First-principles data

| formula | symmetry | method | result |
|---|---|---|---|
| CsMnF4 | P4/n | r2SCAN+U | hole effective mass mh* in the (001) plane 3.4 m_0; m*h,∥c 6.8 m_0 |
| MnPd2Te2 | Ibam | r2SCAN | ⟨q_Bader⟩(Mn) 0.83 e; ⟨q_Bader⟩(Pd) -0.24 e; ⟨q_Bader⟩(Te) -0.17 e |
| orthorhombic CuGeF₅ | Immm, orthorhombic | r2SCAN shifted to the HSE06 gap | refractive index n (λ → ∞) 1.88; ε∞ 3.52; index of refraction at 589 nm 1.51; birefringence Δn at long wavelengths 0.202; Δn(589 nm) 0.543; lowest photon energy with direct absorption coefficient α_dir ≥ 1 μm⁻¹ 1.56 eV |
| rhombohedral In₆Sn | R-3, rhombohedral | r2SCAN | hyperbolic window width 0.00 eV; interband ε2 averaged over 800–2500 nm 52 |
| monoclinic Rb₂Cr₂US₆ | C2/m, monoclinic | r2SCAN+rVV10 | shortest Cr–S bond length 2.45 Å; shortest U–S bond length 2.68 Å; shortest Rb–S bond length 3.23 Å |
| orthorhombic Ti₄N | Cmmm, orthorhombic | r2SCAN | ⟨q_Bader⟩(Ti) 0.50 e; ⟨q_Bader⟩(N) -1.99 e |
| rhombohedral Tl₂SrO₂ | R-3m, rhombohedral | r2SCAN+rVV10 shifted to the HSE06 gap | refractive index n (λ → ∞) 2.52; ε∞ 6.34; index of refraction at 589 nm 2.76; birefringence Δn at long wavelengths 0.006; Δn(589 nm) 0.001; lowest photon energy with direct absorption coefficient α_dir ≥ 1 μm⁻¹ 2.69 eV |
| monoclinic EuSnI₄ | P2/m, monoclinic | r2SCAN+rVV10 | opposite-spin valence band edge below the VBM 1.90 eV; conduction band edge splitting ΔEc between spin channels 0.04 eV |
| tetragonal Ti₂Fe₅SiB₂ | P4/mbm, tetragonal | HSE06 | theoretical electronic band gap 0.00 eV |
| SrSnSe2 | P21/m | r2SCAN+rVV10 | electron effective mass along a 0.15 m_0; me* along b 0.27 m_0; electron effective mass along c 7.5 m_0 |
| LiCaVO4 | Cmcm | r2SCAN | conduction-band effective mass 3.50 m_0 |
| orthorhombic KCuUTe₃ | Cmcm, orthorhombic | r2SCAN+rVV10 | theoretical electronic band gap 0.53 eV |